Simulation summary

DFT (PBEsol) gives bcc Mo symmetric tilt Σ9 (221)/[1-10] GB with W solute (one solute atom per 0.89 nm²) (remark: only its sign in r2SCAN was checked against measurements) a change in ideal work of separation per segregant atom, Rice-Wang thermodynamic model, segregant at its most favourable site on either fracture surface (negative if embrittling) of 0.01 eV.
DFT (PBEsol) predicts that Pb impurity at the Σ9 (221)[1-10] symmetric tilt grain boundary in face-centered cubic Cu (one solute atom per 0.77 nm²) (remark: only its sign in r2SCAN was checked against measurements) has a change in ideal work of separation per segregant atom, Rice-Wang thermodynamic model, segregant at its most favourable site on either fracture surface (negative if embrittling) of -1.91 eV.